Calculated properties

ScCo4Al3 [P4/mmm, tetragonal] was studied in r2SCAN with spin–orbit coupling, where its μ_orb of Co (spins ∥ [1 −1 0]) equals 0.029 μ_B and its Co orbital moment for magnetization along the c axis equals 0.033 μ_B.

Within r2SCAN meta-GGA, BaRuIrGe2 [I-4m2, tetragonal] is found to have a principal EFG component Vzz at the Ru site of 3.16 ×10²¹ V/m².

In0.125Al0.375Ga0.5N/GaN on ZnO(0001) was studied in HSE06 with spin–orbit coupling (remark: this method failed a lab check: barrier for holes), where its valence band step from GaN to In0.125Al0.375Ga0.5N equals -0.200 eV.

CaIrTeO6 [P-31c] was studied in r2SCAN meta-GGA, where its principal EFG component Vzz at the Ir site equals -29.5 ×10²¹ V/m² and its EFG asymmetry (Ir) equals 0.17.

The 193Ir nuclear gamma resonance (NGR) spectrum of Sc2IrZn16 [R3m, rhombohedral] was studied in r2SCAN meta-GGA, where its quadrupolar splitting for Ir equals -0.18 mm/s, its principal EFG component Vzz at the Ir site equals -1.20 ×10²¹ V/m² and its EFG asymmetry (Ir) equals 0.00.

ZnSnAsP [Cc, monoclinic] was studied in r2SCAN meta-GGA, where its As a-axis RMS displacement at 298 K equals 0.090 Å, its rms displacement of As along the b axis at 298 K equals 0.090 Å, its root-mean-square displacement of arsenic along the c axis at 298 K equals 0.091 Å, its P a-axis RMS displacement at 298 K equals 0.090 Å, its rms displacement of P along the b axis at 298 K equals 0.090 Å and its root-mean-square displacement of phosphorus along the c axis at 298 K equals 0.089 Å.

Within r2SCAN meta-GGA, Hf2FeCoIr2In2 [P-4m2, tetragonal] is found to have a plasma frequency of 3.40 eV, an rms Fermi velocity ⟨v_F²⟩^(1/2) of 4.94 ×10⁵ m/s, a figure of merit ρ0λ of 22.1 ×10⁻¹⁶ Ω m², a lowest free-carrier plasma energy of 3.34 eV, a largest principal plasma frequency of 3.42 eV and a ρλ product along the best axis of 21.8 ×10⁻¹⁶ Ω m².

Within r2SCAN meta-GGA, ZrNi2Pt [P4/mmm, tetragonal] is found to have a principal EFG component Vzz at the Pt site of -12.5 ×10²¹ V/m² and an EFG asymmetry (Pt) of 0.00.

gamma-calcium sulfate [P6422, hexagonal] (at 300 K) was studied in r2SCAN meta-GGA, where its heat-capacity-weighted relative anharmonic linewidth (% of phonon frequency) equals 2.4.

LiPu2N3 [Immm] was studied in r2SCAN meta-GGA, where its average QTAIM charge of Li equals 0.89 e, its average QTAIM charge of Pu equals 2.00 e and its average QTAIM charge of N equals -1.63 e.

The 197Au nuclear gamma resonance (NGR) spectrum of Ti4CuAu [P4/mmm, tetragonal] was studied in r2SCAN meta-GGA, where its quadrupolar splitting for Au equals -1.82 mm/s, its principal EFG component Vzz at the Au site equals -17.2 ×10²¹ V/m² and its EFG asymmetry (Au) equals 0.00.

EuAu2Cl8 [I422, tetragonal] was studied in r2SCAN+rVV10, where its principal EFG component Vzz at the Au site equals -0.92 ×10²¹ V/m², its EFG asymmetry (Au) equals 0.68, its magnitude of e²qQ/h at the Au site equals 12.1 MHz and its highest NQR transition frequency for Au equals 6.51 MHz.

Within HSE06 hybrid DFT, orthorhombic calcium bismuth tantalate is found to have a calculated min. direct gap of 4.29 eV.

RbAcHgSe3 [P21/m, monoclinic] was studied in r2SCAN+rVV10, where its principal EFG component Vzz at the Hg site equals 14.9 ×10²¹ V/m² and its EFG asymmetry (Hg) equals 0.27.

Within r2SCAN with spin–orbit coupling, conduction-band electrons in Ca4SiN4 [P21/c, monoclinic] is found to have a thermoelectric power at 900 K and a carrier density of 1e+21 cm⁻³ of -51 μV/K.

the 2D heterostructure BiClTe/GeBi2Te4 was studied in r2SCAN+rVV10, where its potential step due to the interface dipole equals -0.009 eV.

Ca2In9Ga [P4/mmm, tetragonal] was studied in r2SCAN meta-GGA, where its 44 component of the elastic stiffness tensor in Voigt notation equals 4.9 GPa.

Within r2SCAN+rVV10 with HSE06 band edges, c-BN(100) with a tetragonal BaTiO3(100) overlayer is found to have a valence band step from BN to BaTiO3 of -1.35 eV and a conduction band step from BN to BaTiO3 of -3.86 eV.

Within r2SCAN with spin–orbit coupling, eta-diiron carbide is found to have a Fe orbital moment for magnetization along the c axis of 0.045 μ_B and a local orbital moment on Fe for spin quantisation along the a axis of 0.035 μ_B.

Within r2SCAN with HSE06 band edges, Ta on Ti's site in K2TiO3 [Cmcm] (in the growth that favours it most) (remark: further charges may be stable) is found to have a defect formation energy of the 0 charge state for EF at the valence band edge of 0.17 eV.

Nb2Mn3Ir [C2] was studied in r2SCAN meta-GGA, where its smallest manganese–manganese separation d_min equals 2.42 Å, its shortest Mn–Ir distance equals 2.53 Å and its shortest Nb–Ir distance equals 2.82 Å.

Within r2SCAN+rVV10, LiAuBr4 [P21/c, monoclinic] is found to have a principal EFG component Vzz at the Au site of -3.07 ×10²¹ V/m² and an EFG asymmetry (Au) of 0.62.

Within r2SCAN meta-GGA, amorphous Te81Se14Ge5 is found to have a low-frequency dielectric constant of 27.714.

C6H4CuN5 [P-1, triclinic] was studied in GW (G₀W₀@r2SCAN), where its calculated electronic band gap equals 3.34 eV.

Co6IrPt [P-6m2, hexagonal] was studied in r2SCAN meta-GGA, where its principal EFG component Vzz at the Ir site equals -0.83 ×10²¹ V/m², its EFG asymmetry (Ir) equals 0.00, its magnitude of e²qQ/h at the Ir site equals 16.3 MHz, its highest NQR transition frequency for Ir equals 8.16 MHz, its principal EFG component Vzz at the Pt site equals 0.35 ×10²¹ V/m² and its EFG asymmetry (Pt) equals 0.00.

Within r2SCAN shifted to the HSE06 gap, 6H-LiBa3Ir2O9 is found to have a direct absorption coefficient at 589 nm of 2.9 per μm.

Within r2SCAN meta-GGA, YPtZnGe2 [I-4m2] is found to have an EFG asymmetry (Ge) of 0.05.

Eu2MgIrO6 [P21/c] was studied in r2SCAN meta-GGA, where its principal EFG component Vzz at the Ir site equals 8.01 ×10²¹ V/m² and its EFG asymmetry (Ir) equals 0.84.

A zirconium-on-vanadium antisite in CaZrV2O8 [I-4m2, tetragonal] (site 2b at 0 0 0.5, in the growth that favours it most) was studied in r2SCAN with HSE06 band edges, where its defect formation energy of the +3 charge state for EF at the valence band edge equals 0.81 eV, its defect formation energy of the +2 charge state for EF at the valence band edge equals 0.67 eV and its defect formation energy of the -1 charge state for EF at the valence band edge equals 5.01 eV.

Within r2SCAN meta-GGA, the 193Ir Mössbauer spectrum of Ir2Al9 [P21/c] is found to have a quadrupolar splitting for Ir of 0.93 mm/s, a principal EFG component Vzz at the Ir site of 5.61 ×10²¹ V/m² and an EFG asymmetry (Ir) of 0.71.

Within r2SCAN+rVV10, ZnSnSbP [Cc, monoclinic] is found to have an rms vibrational amplitude of zinc along a single axis at T = 0 K of 0.048 Å, an rms vibrational amplitude of tin along a single axis at T = 0 K of 0.039 Å, an rms vibrational amplitude of antimony along a single axis at T = 0 K of 0.039 Å and an rms vibrational amplitude of phosphorus along a single axis at T = 0 K of 0.050 Å.

RhPd2Pt2 [R-3m, rhombohedral] was studied in r2SCAN with spin–orbit coupling, where its magnetic anisotropy constant K equals 6.79 MJ/m³, its MAE equals 3.2 meV per magnetic atom, its anisotropy field equals 42 T, its magnetic hardness parameter equals 7.15 and its upper bound on (BH)_max equals 33 kJ/m³.